{"compound": "AlAs (F-43m) with Sn on 6.25% of the Al sites (1.4×10²¹ cm⁻³)", "system": "periodic array of neutral dopants, at the undoped r2SCAN lattice, no spin-orbit coupling", "method": "HSE06 on r2SCAN geometries", "remark": "not checked against measurements; unreliable, as the coarse k-mesh may polarize the carriers falsely", "minority-spin VBM minus majority-spin VBM [eV]": 0.010, "conduction-band-edge spin splitting ΔEc (minority − majority) [eV]": 0.105}
{"compound": "substitutionally doped 2H-MoTe2 (P63/mmc, Nb on Mo, site fraction 12.5%, N_Nb = 1.6×10²¹ cm⁻³)", "system": "non-SOC calculation, bulk layered phase, ordered array of charge-neutral dopants, undoped lattice constants from r2SCAN+rVV10", "method": "HSE06 on r2SCAN+rVV10 geometries", "remark": "not checked against measurements; unreliable, as the coarse k-mesh may polarize the carriers falsely", "minority-spin VBM minus majority-spin VBM [eV]": 0.057, "conduction-band-edge spin splitting ΔEc (minority − majority) [eV]": 0.026}